Calculated properties

When Zn₄InGaO₇ [P6₃/mmc, #194] is calculated with DFT-PBEsol, the shear modulus (VRH average) is 49.89 GPa, the Hill-averaged Young's modulus is 135.3 GPa, the single-crystal elastic constant C11 is 227.6 GPa, the single-crystal elastic constant C12 is 132.1 GPa and the single-crystal elastic constant C13 is 110.0 GPa.